BN (space group F-43m), interstitial As, charge -1 | HSE06 (partly with r²SCAN force constants) + T-matrix (remark: not checked against measurements; the defect's scattering is probably a little low; a weak resonance can come from the cell's size; from a small supercell, whose images affect the defect strongly) | frequency of resonant phonon scattering: 7.8 THz
diamond cubic Si (space group Fd-3m, no. 227), hydrogen interstitial (H_{i}), net charge -1 e | HSE06 (partly with r²SCAN force constants) + T-matrix (remark: not checked against measurements; from a small supercell, whose images affect the defect strongly) | frequency of resonant phonon scattering: 3.3 THz